Computed values

Mg3CdV4F16 (Cmm2); r2SCAN+U (remark: the magnetic order is undecided); largest atomic magnetic moment 2.28 μB; μ_0M_s 0.24 T; FM stabilisation energy against the most favourable competing order 0.0 meV per magnetic atom
B3 MgTe, H at an interstitial site; DFT (r2SCAN); H binding energy (one added atom) -1.93 eV; effective volume of one added hydrogen atom 1.0 Å^3; change in total cell magnetisation on addition of one hydrogen atom 1 μB
PaNa2I6 (110) (Pnnm), slab: large; the study of adsorption in HSE06 (starting from r2SCAN+rVV10's structures); HSE06 adsorption energy of CO -0.01 eV
Co2Si-type Sr2Ge (111); DFT (r2SCAN) (remark: on (111), C next to Sr, H to Ge and Sr); r²SCAN barrier height E_b for dissociative chemisorption of gaseous CH4 0.80 eV; CH4 dissociation barrier relative to the adsorbed molecule at the r2SCAN level 0.97 eV; r2SCAN transition-state energy for CH4 dissociation 0.80 eV; r2SCAN final-state (FS) energy of CH4 split into neighbouring adsorbates -0.56 eV
NiCs2C2 (P-3m1); hybrid DFT (HSE06); calculated electronic band gap 1.28 eV
BeSiB2N4 (Pc); hybrid DFT (HSE06); calculated electronic band gap 6.35 eV
TaFeO4 (I41md); r2SCANh; calculated electronic band gap 3.02 eV
IrBa2O4 (111) (C2/c); DFT (r2SCAN); surface energy σ 0.61 J/m²
Al9AgP4Se8 (001) (C2); DFT (r2SCAN); surface energy σ 0.45 J/m²
Sc6Rb2Te9 (P63/mcm); r2SCAN+rVV10; shear modulus μ 19 GPa; Young's modulus E 47 GPa
Th2Ba3Ge3 (P63/mcm); r2SCAN+rVV10 (remark: the magnetic order is undecided); magnetic moment per atom 0.16 μ_B/atom
Mg7Zn8Os(CO3)16 (R-3); DFT (r2SCAN); V/N 9.3 Å³ per atom
La2Ti3O9 (C2/m); r2SCAN+rVV10; crystallographic density D_x 5.40 g/cm³; E_compound − E_competing phases 28 meV atom⁻¹; energy of cohesion 7.09 eV/atom
LiSrBiMoO6 (Pna21); DFT (r2SCAN); V/N 16.4 Å³ per atom
Nb2La3N6 (I4/mmm), ISPIN = 1; DFT (r2SCAN); shear modulus μ 82.7 GPa; Young's modulus E 213 GPa
CuV2O5 (P1); DFT (r2SCAN); formation energy -2.19 eV/atom